1. GaB2NAs2 (P3m1), neutral B-on-Ga antisite, 54-atom cell: r²SCAN average nearest-neighbor outward relaxation at the defect site -0.286 Å, greatest distance moved by any host atom 0.288 Å